Simulation summary

MnAu5 (Cmmm) | PET-OMat-S (machine-learned potential) | lowest Γ-point phonon frequency excluding acoustic modes (imaginary reported as negative) 56.35 cm-1
Zr2Ta2CN3 (Imm2) | DFT-PBEsol | heat of formation -1.05 eV per atom
Ca2LuPt7P3 (I-4m2) | DFT-PBEsol | mean atomic volume 17.0 A^3/atom
BaCaCdP2 (Cmc21), cell parameters taken from BaCaZnP2 | GLLB-SC | CBM effective mass 0.38 m_0
Mo3Co4Sn2 (P-3m1) | HISS | net magnetization 0.86 Bohr magnetons per atom
TaPd6Sb (P4/mmm) | DFT-PBEsol (remark: without LO-TO splitting) | highest optical phonon frequency at Γ 213 cm-1
MnRu2Al3 (P4/mmm) | WC | heat of formation -0.50 eV per atom
La4CuO7 (C2/m), -1.6% uniaxial deformation along [100] | WC | DOS within ~0.4 eV of E_F 0.063 states/eV per atom
ordered W0.5Mo0.5Se0.25Te1.75 (P3m1), +2% uniaxial deformation along [1-100] | r²SCAN+rVV10 | calculated direct band gap 0.500 eV
ordered K0.5Na0.5SrCl3 (R3), (10-10) in-plane biaxial strain of -2.4% | DFT-PBEsol | harmonic mean of the directional hole effective masses 1.434 m_0 | strain energy per atom 3.228 meV atom⁻¹ | mean in-plane stress (negative in compression) -0.626 GPa
Ni3CuAl2 (P3m1), +1.2% biaxial strain in the (11-20) plane | DFT (LDA) | mean atomic volume 11.5 A^3/atom
Sc4As2Se3 (C2/m) | revTPSS | calculated direct band gap 0.425 eV
SrFeRhAs2 (F222), atomic ordering with I-4m2 symmetry | DFT-PBEsol (remark: doubtful: it relaxed to a cell whose proportions differ from the given one's by over 8%) | mean atomic volume 18.5 A^3/atom
ordered HfVS0.5Se3.5 (P3m1) | HSE06+D3(BJ) | maximum site-projected spin moment 1.459 μ_B
CuVF6 (R-3) | PET-MAD-S 1.6+D3(BJ) (machine-learned potential) | heat of formation -2.58 eV per atom
ordered Sn0.25Ge0.75Te (Pmmm) | DFT-PBEsol | mean atomic volume 27.1 A^3/atom